Calculated properties

We ran r²SCAN ΔSCF on r²SCAN+rVV10 geometries on a Cl atom (bonded to Si, and to Ru of the surface) of intact adsorbed SiMe2Cl2 on O-precovered Ru(0001) (0.25 ML, hcp sites, 2×2) (θ = 0.99 nm⁻²) (remark: its lab check passed, but had no case like this; at best metastable, as a reacted form is lower) and found that its core-level Cl 2p3/2 binding energy (from the Fermi level, calibrated to one measured line) is 199.70 eV. We ran r²SCAN ΔSCF on r²SCAN+rVV10 geometries on a Cl atom (in Cl3Hf; bonded to Hf; one of 3 alike) of the adsorbed product of the step N-H* + HfCl4 → N-HfCl3* + HCl on NH2-functionalized α-cristobalite SiO2(101) (4.9 groups/nm²) (θ = 0.61 nm⁻²) (remark: its lab check passed, but had no case like this; one of several forms of this termination; the surface is metastable, as it has a lower form; the product may have lower forms) and found that its core-level Cl 2p3/2 binding energy (from the vacuum level of the adsorbate-free surface, calibrated to one measured line) is 202.44 eV. We ran HSE06 ΔSCF on r²SCAN+rVV10 geometries on a Cl atom (in Cl4Mo; bonded to Mo, and to Al of the surface; Cl-Mo 2.55 Å, Cl-surface Al 2.23 Å) of the adsorbed product of the step MoCl5 → MoCl4* + Cl* on pristine (0001) facet of α-phase Al2O3 (θ = 0.73 nm⁻²) (remark: its lab check passed, but had no case like this; the product may have lower forms) and found that its core-level Cl 2p3/2 binding energy (from the vacuum level of the adsorbate-free surface, calibrated to one measured line) is 204.75 eV. When a Cl atom (bonded to 3 Mo of the surface; one of 3 alike) of reacted PCl3 (split into P (on Mo) and 3 × Cl (on Mo)) on bare Mo(110) (coverage 0.89 per nm²) is calculated with RPBE ΔSCF on r²SCAN+rVV10 geometries (remark: its lab check passed, but had no case like this; other products may be lower), the core-level Cl 2p3/2 binding energy (from the Fermi level, calibrated to one measured line) is 199.35 eV. We ran PBEsol ΔSCF on r²SCAN+rVV10 geometries on a Cl atom (bonded to Si, and to Ir of the surface; Cl-Si 2.18 Å, Cl-surface Ir 2.49 Å) of intact adsorbed SiHCl3 on pristine Ir(111) (θ = 0.98 nm⁻²) (remark: its lab check passed, but had no case like this; partly dissociated, with a bond stretched by over 18%; at best metastable, as a reacted form is lower) and found that its core-level Cl 2p3/2 binding energy (from the Fermi level, calibrated to one measured line) is 198.98 eV. We ran r²SCAN ΔSCF on r²SCAN+rVV10 geometries on a Cl atom (in BCl2; bonded to B, and to 2 Hf of the surface) of reacted BCl3 (split into BCl2 (on Hf and O) and Cl (on Hf)) on clean m-HfO2(001) (θ = 0.95 nm⁻²) (remark: its lab check passed, but had no case like this; the surface is metastable, as it has a lower form; other products may be lower) and found that its core-level Cl 2p3/2 binding energy (from the vacuum level of the adsorbate-free surface, calibrated to one measured line) is 205.05 eV. We ran r²SCAN ΔSCF on r²SCAN+rVV10 geometries on a Cl atom (bonded to Zr; accepting an H bond from O; Cl-Zr 2.59 Å; one of 3 alike) of intact adsorbed ZrCl4 on a-InGaZnO4 (6.9 OH/nm²) (θ = 0.86 nm⁻²) (remark: its lab check passed, but had no case like this; one small patch, and a learned potential made the glass; the surface is metastable, as it has a lower form; a bond of the surface opens) and found that its core-level Cl 2p3/2 binding energy (from the vacuum level of the adsorbate-free surface, calibrated to one measured line) is 202.67 eV. We ran r²SCAN ΔSCF on r²SCAN+rVV10 geometries on a Cl atom (no bond to the surface; accepting 5 H bonds from N) of reacted HCl (split into Cl (with no bond to the surface) and H (on N)) on AlN(10-10) with one NH2 on each surface Al atom and one H on each surface N atom (θ = 1.08 nm⁻²) (remark: its lab check passed, but had no case like this; other products may be lower) and found that its core-level Cl 2p3/2 binding energy (from the vacuum level of the adsorbate-free surface, calibrated to one measured line) is 201.30 eV. When a Cl atom (bonded to 2 Zr of the surface) of reacted SiCl4 (split into Cl3Si (on O and Zr) and Cl (on Zr)) on bare monoclinic ZrO2(-111) (coverage 0.75 per nm²) is calculated with HSE06 ΔSCF on r²SCAN+rVV10 geometries (remark: its lab check passed, but had no case like this; other products may be lower), the core-level Cl 2p3/2 binding energy (from the vacuum level of the adsorbate-free surface, calibrated to one measured line) is 203.28 eV. When a surface Cl atom (bonded to Al of the adsorbate; 3.0 Å above the adsorbate-free surface's top heavy atom) beside reacted AlMe3 (split into C2H6AlCl (with Cl from the slab, with no bond to the surface) and CH3 (on Si)) on Si(111), with one Cl on each top Si atom (coverage 0.87 per nm²) is calculated with HSE06 ΔSCF on r²SCAN+rVV10 geometries (remark: its lab check passed, but had no case like this; other products may be lower), the core-level Cl 2p3/2 binding energy (from the vacuum level of the adsorbate-free surface, calibrated to one measured line) is 204.20 eV. When a Cl atom (bonded to Ti of the surface) of the adsorbed product of the step MoO2Cl2 → MoO2Cl* + Cl* on clean rutile TiO2(110) (θ = 0.87 nm⁻²) is calculated with r²SCAN ΔSCF on r²SCAN+rVV10 geometries (remark: its lab check passed, but had no case like this; the product may have lower forms), the core-level Cl 2p3/2 binding energy (from the vacuum level of the adsorbate-free surface, calibrated to one measured line) is 203.94 eV. When a Cl atom (bonded to W, and to Ni of the surface) of intact adsorbed WOCl4 on bare NiSi(010), in the setting Pnma, whose b is the shortest axis (coverage 0.89 per nm²) is calculated with PBEsol ΔSCF on r²SCAN+rVV10 geometries (remark: its lab check passed, but had no case like this; the thin slab distorts; the surface is metastable, as it has a lower form; at best metastable, as a reacted form is lower), the core-level Cl 2p3/2 binding energy (from the Fermi level, calibrated to one measured line) is 198.69 eV. We ran HSE06 ΔSCF on r²SCAN+rVV10 geometries on a Cl atom (in BCl2; bonded to B; one of 2 alike) of reacted BCl3 (split into BCl2 (on Ge) and Cl (on Ge)) on bare Ge(100), with buckled dimers (p(2×2)) (coverage 0.78 per nm²) (remark: its lab check passed, but had no case like this; other products may be lower; less sure, as electrons probably drifted into a level that the hole pulls down) and found that its core-level Cl 2p3/2 binding energy (from the vacuum level of the adsorbate-free surface, calibrated to one measured line) is 204.77 eV.